DFT (r2SCAN) predicts that Mg2ZrO4 in P4122 has a density of 4.10 g/cm³ and a cohesive energy of 6.16 eV/atom. DFT (r2SCAN) gives BaMgSn$_2$Se$_6$ in C2/c a net magnetic moment of 0.00 μB per atom. DFT (r2SCAN) predicts that Cu$_4$Mg$_3$Fe$_2$Al$_8$Te$_{20}$ in I-42m has a formation energy of -0.49 eV per atom. DFT (r2SCAN) gives BaSeO$_2$(SO$_4$) in P2$_1$ a volume of 17.3 Å³ per atom. DFT (r2SCAN) predicts that La$_4$Fe$_3$Ru in R-3m has a shear modulus of 10 GPa and a Young's modulus of 27 GPa. DFT (r2SCAN) gives InRhTiO$_5$ in P-1 a volume of 11.4 Å³ per atom. PET-MAD, harmonic, on a structure that the potential relaxed and DFT didn't predicts that Pb$_5$O$_4$ in P4/nmm has a lowest optical phonon at Γ (negative if imaginary) by a learned potential of 1 cm⁻¹, a highest phonon at Γ without the LO shift by a learned potential of 510 cm⁻¹, a lowest phonon among the waves that double the cell (negative if imaginary) by a learned potential of -25 cm⁻¹, a most imaginary phonon (negative, or 0 if there is none) by a learned potential of -25 cm⁻¹ and a top of the phonon spectrum by a learned potential of 510 cm⁻¹. DFT (r2SCAN) predicts that FrRb$_2$NaRu$_2$O$_8$ in P-3m1 has a net magnetic moment of 0.00 μB per atom. DFT (r2SCAN) gives ZnMnN$_2$ in P1 a volume of 11.2 Å³ per atom. r2SCAN+rVV10 gives CuMnOSe in P21/c a formation energy of -1.00 eV per atom. DFT (r2SCAN) predicts that the (103) surface of Ni2Pd4CuAg in P4/mmm has a surface energy of 1.55 J/m². DFT (PBEsol) gives Bi in R-3c a bulk modulus of 48 GPa. As measured, Bi (R-3m) has a bulk modulus of 31 GPa (polycrystal). DFT (r2SCAN) gives a (111) slab of AgScS$_2$ in C2 a surface energy of 0.44 J/m². r2SCAN+rVV10 gives GeSbBr$_8$ in P-1 a density of 4.25 g/cm³, an energy above competing phases of 54 meV/atom and a cohesive energy of 2.42 eV/atom. r2SCAN+rVV10 gives ZrRhCoTe6 in P-31c, trigonal a net magnetic moment of 0.00 μB per atom. hybrid DFT (HSE06) predicts that V2O5 in Imm2 has a calculated band gap of 2.40 eV. In experiments on V2O5 (phase not stated), the optical gap is 2.2 eV (undoped). DFT (r2SCAN) gives ScFe$_4$Si$_2$ in Pnnm a density of 5.84 g/cm³, an energy above competing phases of 21 meV/atom, a cohesive energy of 4.96 eV/atom and a states at Fermi level of 0.49 per eV per atom. r2SCAN+U+rVV10 predicts that HoCoFeCl$_7$ in P-1 (remark: 4f levels left out) has a calculated least direct gap of 2.56 eV. DFT (r2SCAN) gives RbBH$_4$ in P4$_2$/nmc a formation energy of -0.45 eV per atom. Experiment gives RbBH4 (Fm-3m) a formation enthalpy of -59 kcal/mol. r2SCAN+rVV10 predicts that YRhSe$_3$ in C2/m (nonmagnetic calculation) has a volume of 21.9 Å³ per atom. r2SCAN+rVV10 gives ScAg$_3$Sb$_2$ in P4/nmm a formation energy of -0.33 eV per atom. r2SCAN+rVV10 gives ScGaSb2 in Pmm2 a density of 5.52 g/cm³, an energy above competing phases of 214 meV/atom, a cohesive energy of 3.66 eV/atom and a states at Fermi level of 0.33 per eV per atom. DFT (r2SCAN) gives Ag$_2$PdAl in P2/m a volume of 15.8 Å³ per atom. r2SCAN+U predicts that Sr$_3$NiO$_4$ in C2/m has a density of 5.39 g/cm³ and an energy above competing phases of 42 meV/atom.